First-principles data

Pd₆NiIn₂ in C2/m, monoclinic
functional: PBEsol
average distance from the Ni site to its 14 nearest neighbors: 2.873 Å

NiPd₄Se in C2/m, monoclinic
functional: r2SCAN
average distance from the Ni site to its 14 nearest neighbors: 2.871 Å